Computed values

Task: estimate the r2SCAN ΔSCF on r2SCAN+rVV10 geometries result for a surface O atom (bonded to Si, and to Sn of the adsorbate; 0.3 Å below the adsorbate-free surface's top heavy atom; one of 2 alike) beside the adsorbed product of the step O-H* + O-SnBr3* → (O)2SnBr2* + HBr (earlier: SnBr4 binds at O-H and loses Br as HBr) on a-SiO2 with OH coverage of 4.1 nm⁻² (surface coverage 0.69 nm⁻²) (remark: its lab check passed, but had no case like this; one small patch, and a learned potential made the glass; the surface is metastable, as it has a lower form; the product may have lower forms).
Answer: BE(O 1s) relative to E_vac of the surface prior to adsorption (single-line experimental calibration) 537.67 eV, O 1s core-level shift with respect to the substrate line -0.54 eV, O 1s initial-state shift vs. the substrate line 0.05 eV and screening component of the substrate-referenced oxygen 1s binding-energy shift -0.59 eV

Task: estimate the HSE06 ΔSCF on r2SCAN+rVV10 geometries result for a surface O atom (bonded to H and Hf, and to Sn of the adsorbate; level with the adsorbate-free surface's top heavy atom; one of 2 alike) beside reacted Sn(NMe2)4 (turned into C8H25N4Sn (with H from the slab, on Hf and O)) on hydroxylated m-HfO2(-111) termination (per nm²: 2.3 terminal OH, 2.3 μ-OH, 2.3 H2O) (surface coverage 0.76 nm⁻²) (remark: its lab check passed, but had no case like this; other products may be lower).
Answer: BE(O 1s) relative to E_vac of the surface prior to adsorption (single-line experimental calibration) 536.46 eV and O 1s core-level shift with respect to the substrate line 1.74 eV